GaN in the flat-layer P6_3/mmc-type hexagonal structure (planarity imposed), with Zn on 16.7% and Nb on 8.33% of cation sites, no applied stress, one SQS realization with cell contents Ga36Zn8Nb4N48 / r2SCAN+rVV10 / cell volume normalized per cation site: 22.65 Å^3 / c/a: 1.399
decomposition of adsorbed RhO(CH2CHCH2) to adsorbed RhO and adsorbed CH2CHCH2 on the Rh(111) surface / harmonic transition-state theory on optB88-vdW//rev-vdW-DF2 (remark: the same calculation in rev-vdW-DF2 missed its lab check on barriers) / log10 of the rate constant of the forward reaction in s⁻¹ at 200 °C: 6.0 / log10 of the rate constant of the forward reaction in s⁻¹ at 300 °C: 7.1 / log10 of the rate constant of the forward reaction in s⁻¹ at 400 °C: 7.9 / log10 of the reverse rate coefficient in s⁻¹ per surface site at 300 °C, for unit coverages of the reacting species: 10.7
ZrO2:Si in the polar orthorhombic phase at 6.25% cation substitution, the dopants filling adjacent (010) cation planes in turn, no applied stress or strain, modeled with a Zr30Si2O64 cell / r2SCAN+rVV10 / effective coordination number of Si: 4.7 / mean bond length at Si sites: 1.743 Å / effective coordination number of Zr: 6.5 / mean bond length at Zr sites: 2.134 Å / effective coordination number of O: 3.1 / mean bond length at O sites: 2.085 Å
gas-phase reaction Zr(NHtBu)(OMe)3 → Zr(OMe)3 + NHtBu / PBE0-D3(BJ) (remark: not checked against measurements) / ΔH_diss(298 K) of the bond: 373.4 kJ mol⁻¹ / reaction entropy ΔSr (298 K, 1 bar): 198 J/(mol K)
the gas-phase dissociative electron attachment e⁻ + RhCp(py) → Rh(py)⁻ (rearranged) + Cp, py: pyridine / B2GP-PLYP-D3(BJ)//ωB97X-D3(BJ) (remark: not checked against measurements) / Eth (thermochemical, 0 K): 3.09 eV
gas-phase electron-impact dissociative ionization SbOBr2 + e⁻ → O⁺ + SbBr2 + 2e⁻ / r2SCAN-D4//ωB97X-D3(BJ) (remark: not checked against measurements) / Eth (thermochemical, 0 K): 16.80 eV
beta-Ga2O3 (C2/m) containing 3.2×10²¹ tin atoms per cubic centimeter in place of 8.33% of its gallium atoms, ordered neutral dopants, site CN = 6 (O neighbors), undoped-host lattice (r2SCAN), site sym. m, w/o SOC / TASK on r2SCAN geometries (remark: not checked against measurements) / doped-to-undoped band velocity ratio at the Fermi surface, corrected for supercell band folding: 0.96 / unfolded-band spectral weight at kF: 84 % / Sn character of the band at the Fermi surface: 17 % / projected weight of the undoped band on the atom to be replaced, at the Fermi surface: 4.1 %
one Bi atom on free-standing monolayer h-BN with a four-atom hole (one N and its three neighbours) / r2SCAN+rVV10 (remark: not checked against measurements; leaving the opening costs more) / penetration barrier through the sheet from the landing site: 0.16 eV